Zr2VCN2 in P3m1 was studied in r²SCAN, where its E_form equals -1.40 eV atom⁻¹.

CsN2 in I4/mmm was studied in r²SCAN, where its E_form equals -0.23 eV atom⁻¹.

L12 Ga3Sc was studied in PBE, where its E_form equals -0.50 eV atom⁻¹.

Within LDA, ZrTaCN in P4/mmm is found to have an E_form of -1.38 eV atom⁻¹.

Within LDA, Al2InP2As in I-4m2 is found to have an E_form of -0.42 eV atom⁻¹.

ordered Cd0.5Hg0.5S in P3m1 was studied in PBE, where its E_form equals -0.40 eV atom⁻¹.

Within r²SCAN, WMoGeSi in P3m1 is found to have an E_form of -0.03 eV atom⁻¹.

PtRuTa2 in I4/mmm was studied in PBEsol, where its E_form equals -0.48 eV atom⁻¹.

PbTiS3 in P4mm was studied in SevenNet-0 (machine-learned potential), where its E_form equals -0.92 eV atom⁻¹.

Within PBEsol, Cd4Se3S in P-43m is found to have an E_form of -0.57 eV atom⁻¹.

Within PET-OMat-S (machine-learned potential), B2NP in P3m1 is found to have an E_form of -0.28 eV atom⁻¹.

Within PET-OMAD-S (machine-learned potential), ScInN2 in P-4m2 is found to have an E_form of -0.86 eV atom⁻¹.

Pb3LaTe4 in Pm-3m was studied in LDA, where its E_form equals -0.64 eV atom⁻¹.

Within r²SCAN, Li2KSb in Fm-3m is found to have an E_form of -0.64 eV atom⁻¹.

Within PBEsol, Mg2H3F in Imma is found to have an E_form of -1.03 eV atom⁻¹.

Within PBE, Al2InP2Sb in I-4m2 is found to have an E_form of -0.32 eV atom⁻¹.

Within r2SCAN+SOC, TiZrMo2N4 in P4mm (remark: doubtful: it includes the strain energy of another functional's geometry) is found to have an E_form of -1.04 eV atom⁻¹.

Within PBE, YInScN3 in P3m1 is found to have an E_form of -1.12 eV atom⁻¹.

Within r²SCAN, HgSnS2 in P-4m2 (remark: doubtful: it includes the strain energy of another functional's geometry) is found to have an E_form of -0.12 eV atom⁻¹.

Al2CuIr in P4/mmm was studied in PBEsol, where its E_form equals -0.57 eV atom⁻¹.

Within PBE+D3(BJ), ordered K0.25Li0.75I in Pm-3m is found to have an E_form of -1.49 eV atom⁻¹.

When NaN3 (R-3m) is measured, the formation enthalpy is 21.25 kJ/mol, or 0.05506 eV/atom (298 K). Within AM05, NaN3 in R-3m is found to have an E_form of -0.10 eV atom⁻¹.

As measured, KO3Br (R3m) has a formation enthalpy of -360.2 kJ/mol (298 K). KO3Br in R3m was studied in PBE, where its E_form equals -0.55 eV atom⁻¹.

Within PBE, Al2CuRh in P4/mmm is found to have an E_form of -0.63 eV atom⁻¹.

Within PBEsol, Mo2TiB6 in R-3m is found to have an E_form of -0.63 eV atom⁻¹.

Within PBEsol, HfTi2N3 in P-3m1 is found to have an E_form of -1.88 eV atom⁻¹.

RuNbN in P4/nmm was studied in vdW-DF (remark: doubtful: it includes the strain energy of another functional's geometry), where its E_form equals -0.70 eV atom⁻¹.

Within PBE, InGaAlAs3 in Imm2 is found to have an E_form of -0.34 eV atom⁻¹.

Within PBE, In2PdNi3 in P-6m2 (remark: doubtful: it includes the strain energy of another functional's geometry) is found to have an E_form of -0.04 eV atom⁻¹.

Al2GaP2As in I-4m2 was studied in PET-MAD-S 1.6 (machine-learned potential), where its E_form equals -0.62 eV atom⁻¹.

HfMoN in P3m1 was studied in LDA, where its E_form equals -1.07 eV atom⁻¹.

Within PBEsol, ordered NiGe0.5Si0.5 in Pmm2 is found to have an E_form of -0.39 eV atom⁻¹.